Simulation summary

compound	symmetry	case	theory	remark	result
trifluoroacetylacetone (enol) adsorbed on bare Cu(111)	-	not dissociated, surface concentration 1.14E14 cm-2	r2SCAN+rVV10	this method missed its lab check	adsorption energy (negative if bound) -0.75 eV
gas-phase reaction AsH2(NH2) → AsH + NH3	-	-	CCSD(T)//PBE0-D3(BJ)	not checked against measurements; the products need a change of spin	activation enthalpy at 298 K (one step) 196.7 kJ/mol
tantalum heminitride	P3̄1m, no. 162	interstitial F, F incorporated from HF with loss of H₂, at its preferred site coordinated to 4 Ta and 3 N	DFT-r2SCAN	not checked against measurements	solution energy (without zero-point energy) 2.38 eV; solution energy (with zero-point energy) 2.36 eV
monoclinic hafnium(IV) oxide	P2₁/c, no. 14	interstitial N, charge +2, spin 1/2, about C1 symmetry, nucleus: Hf with 7 O at 2.06 to 2.27 Å and 1 N at 2.40 Å, 2.4 Å from the atom with the most spin	r2SCAN on HSE06 geometries	-	net spin on the atom (in its Voronoi cell) -0.008 electrons
aqueous conversion of [Cu(SO4)(H2O)5] (octahedral, doublet, ligand bound by 1 sulfuryl O) to [Cu(SO4)(H2O)3] (square pyramidal, doublet, ligand bound by 2 sulfuryl O)	-	balanced by liquid water; ligand, in any protonation state: sulfate	r2SCAN-D4/SMD//B3LYP-D4 with no outer waters	not checked against measurements	standard Gibbs energy change at 25 °C -1.9 kJ/mol
the aqueous cleavage of the Si-Si bond of SiH2(OH)-SiH2BH3⁻ (a cluster model of boron-doped silicon) by F⁻	-	3 further explicit waters, etchant at 1 mol/L, associative path	ωB97M-V/C-PCM//B3LYP-D4	this method missed its lab check; the change with temperature is unreliable; continuum solvation is poor at so high a charge	log10 of the Eyring rate per bond in s⁻¹ (80 °C, 1 mol/L of etchant) -6.7
gas-phase dissociation O2 → O + O	-	parent molecule: oxygen	B2GP-PLYP-D3(BJ)//ωB97X-D3(BJ)	not checked against measurements	bond dissociation energy at 0 K 5.04 eV
amorphous In-Ga-O with In:Ga = 2:1	-	O atom (neighbours Ga at 1.86 Å (which has 3 O), In at 2.09 Å (6 O), In at 2.29 Å (5 O), In at 2.37 Å (6 O); 2.78 Å from the defect) at an O vacancy (charge +1; the missing O was bonded to 1 In and 2 Ga; nearest metals Ga at 1.8 Å, Ga at 2.1 Å, In at 2.3 Å, In at 3.1 Å and In at 3.5 Å)	LAK on r2SCAN geometries	not checked against measurements; a learned potential made the glass; it may ionize in a larger cell; this form is never the stable one in HSE06	isotropic ¹⁷O hyperfine coupling -50.8 MHz; principal ¹⁷O hyperfine value (smallest in size) -39.4 MHz; principal ¹⁷O hyperfine value (middle in size) -39.9 MHz; principal ¹⁷O hyperfine value (largest in size) -73.2 MHz